## HfCoSi (Cmcm)
r2SCAN meta-GGA results
unscreened plasma energy of free electrons: 4.14 eV
least unscreened plasma energy over polarisations: 2.62 eV
lowest plasmon: 19.75 eV
plasmonic quality −ε1/ε2 at 633 nm: 0.01
sunlight absorbed by an opaque piece: 46 %
daylight through a 10 nm film: 30 %

## Y2TaPt9 (P4/mmm)
r2SCAN meta-GGA results
unscreened plasma energy of free electrons: 3.20 eV
lowest plasmon: 13.08 eV
sunlight absorbed by an opaque piece: 44 %
daylight through a 10 nm film: 10 %
width of hyperbolic range: 0.00 eV
mean interband ε2 from 800 to 2500 nm: 18

## TaFePt2 (P4/mmm)
r2SCAN meta-GGA results
unscreened plasma energy of free electrons: 3.61 eV
least unscreened plasma energy over polarisations: 2.72 eV
lowest plasmon: 14.06 eV
sunlight absorbed by an opaque piece: 40 %
daylight through a 10 nm film: 16 %
width of hyperbolic range: 0.00 eV

## BaMg3Al (P2_1/m)
r2SCAN meta-GGA results
unscreened plasma energy of free electrons: 3.12 eV
least unscreened plasma energy over polarisations: 2.02 eV
lowest plasmon: 9.90 eV
plasmonic quality −ε1/ε2 at 633 nm: 0.35
sunlight absorbed by an opaque piece: 35 %
daylight through a 10 nm film: 19 %

## Zr2AlN (R-3m)
r2SCAN meta-GGA results
unscreened plasma energy of free electrons: 4.15 eV
lowest plasmon: 15.85 eV
sunlight absorbed by an opaque piece: 45 %
daylight through a 10 nm film: 20 %
width of hyperbolic range: 0.00 eV
mean interband ε2 from 800 to 2500 nm: 25

## InGa8 (I4/mmm)
r2SCAN meta-GGA results
unscreened plasma energy of free electrons: 10.82 eV
least unscreened plasma energy over polarisations: 10.45 eV
lowest plasmon: 13.26 eV
plasmonic quality −ε1/ε2 at 633 nm: 2.9
sunlight absorbed by an opaque piece: 8 %
daylight through a 10 nm film: 9 %

## KNa2Hg4 (I4/mmm)
r2SCAN meta-GGA results
unscreened plasma energy of free electrons: 4.45 eV
least unscreened plasma energy over polarisations: 3.29 eV
lowest plasmon: 2.22 eV
width of clear window above plasmon: 0.00 eV
plasmonic quality −ε1/ε2 at 633 nm: 0.87
sunlight absorbed by an opaque piece: 43 %

## Tm6Zn23 (Fm-3m)
r2SCAN meta-GGA results
unscreened plasma energy of free electrons: 3.41 eV
lowest plasmon: 13.08 eV
plasmonic quality −ε1/ε2 at 633 nm: 0.21
sunlight absorbed by an opaque piece: 37 %
daylight through a 10 nm film: 18 %
mean interband ε2 from 800 to 2500 nm: 46

## YMgSb (I4/mmm)
r²SCAN+rVV10 results
unscreened plasma energy of free electrons: 3.73 eV
least unscreened plasma energy over polarisations: 1.80 eV
lowest plasmon: 14.29 eV
sunlight absorbed by an opaque piece: 52 %
daylight through a 10 nm film: 36 %
width of hyperbolic range: 0.12 eV

## Th2OsAg (P21/m)
r2SCAN meta-GGA results
unscreened plasma energy of free electrons: 3.99 eV
least unscreened plasma energy over polarisations: 3.69 eV
lowest plasmon: 13.52 eV
sunlight absorbed by an opaque piece: 41 %
daylight through a 10 nm film: 22 %
width of hyperbolic range: 0.00 eV

## Sc2IrPt (P4/mmm)
r2SCAN meta-GGA results
unscreened plasma energy of free electrons: 6.48 eV
least unscreened plasma energy over polarisations: 5.31 eV
lowest plasmon: 12.16 eV
plasmonic quality −ε1/ε2 at 633 nm: 0.73
sunlight absorbed by an opaque piece: 36 %
daylight through a 10 nm film: 48 %

## LaCuAgSn2 (I-4m2)
r2SCAN meta-GGA results
unscreened plasma energy of free electrons: 4.30 eV
least unscreened plasma energy over polarisations: 4.19 eV
lowest plasmon: 12.70 eV
sunlight absorbed by an opaque piece: 45 %
daylight through a 10 nm film: 25 %
width of hyperbolic range: 0.00 eV